{"compound": "KGaSb4(101)", "space_group": "Pnma", "method": "r²SCAN", "remark": "on (101), next to Sb", "barrier to splitting adsorbed CH4 in r2SCAN [eV]": 2.49, "barrier to splitting gaseous CH4 in r2SCAN [eV]": 2.337, "energy of CH4's fragments side by side in r2SCAN [eV]": 0.71, "transition-state energy for splitting CH4 in r2SCAN [eV]": 2.34}
{"compound": "SrPrCuSe3", "space_group": "Pnma", "method": "the study of doping limits (r²SCAN+rVV10, against HSE06's band edges)", "n-type doping limit below the conduction-band bottom [eV]": 0.39, "p-type doping limit above the valence-band top [eV]": 0.39}